Simulation summary

BaCuPS4 in I-4, (100) surface, 13.5 Å film | HSE | E_vac − E_VBM 5.7 eV
(100) AgPS surface in Pnma, 11.8 Å film | r²SCAN | E_vac − E_VBM 4.7 eV
(11-20) ZnHg2STe2 surface in P3m1, 8.7 Å film | r²SCAN | E_vac − E_VBM 5.5 eV
(010) BiCuBaSe3 surface in P21/m, 4.2 Å film | N12 | E_vac − E_VBM 4.1 eV
(11-20) TlRbS surface in P3m1, 4.3 Å film | r²SCAN | E_vac − E_VBM 3.7 eV
SbS2, point defect Te_{S} (next to 1 Sb) in a sheet, 1 in 20 | r2SCAN+D4 (remark: doubtful) | E_vac − E_VBM 4.9 eV
(101) MgB2S4 surface in I4/m, 12.3 Å film | HISS | E_vac − E_VBM 7.2 eV
(100) Ga4InP5 surface in I-4m2, 5.9 Å film | r²SCAN | E_vac − E_VBM 5.4 eV